GeC (F-43m), cell parameters taken from SiC
functional: r²SCAN
mean nearest-neighbor separation: 1.886 Å
average distance from the Ge site to its 4 nearest neighbors: 1.886 Å

HfSTe, sheet, +2.4% biaxial strain in its plane
functional: GGA-PBEsol
mean nearest-neighbor separation: 2.652 Å
geometric thickness (center to center of the outermost atoms): 3.112 Å
shortest Hf–neighbor distance in the first coordination shell: 2.534 Å
longest Hf–X distance (X = first-shell neighbor): 2.534 Å